1. clean (110) surface of tungsten, C atom (bonded to 2 H, N and C; one of 3 alike) of intact adsorbed Hf(NEtMe)4, coverage 0.67 per nm²: RPBE ΔSCF on r²SCAN+rVV10 geometries (remark: not checked against measurements) core-level C 1s binding-energy shift (relative to C bonded to 2 H, N and C in gaseous Hf(NEtMe)4, after adding the adsorbate-free surface's work function) -0.47 eV